Simulation summary

Interstitial C in monoclinic HfO2 (P21/c) (net spin 1 μB at charge -1 and 0 μB at charge -2, in a metastable form at charge -1) was studied in HSE06 (remark: one charge is never the lowest (negative U); the host also self-traps holes; from an extrapolated curve; such barriers missed their lab check, and real ones can be far lower), where its classical barrier for hole capture at charge state -2 (configuration-coordinate diagram) equals 1.39 eV.